## GaAs, gallium–magnesium complex (Ga_{As}–Mg_{Ga}), charge -1, atom: Ga with 3 Ga at 2.38 Å and 1 Mg at 2.93 Å, part of the defect
r2SCAN ΔSCF results
remark: such values missed their lab check, which had only other elements; one k-point can split like atoms by about 0.3 eV
initial-state component of the gallium 2p XPS chemical shift, referenced to the defect-free host: -0.64 eV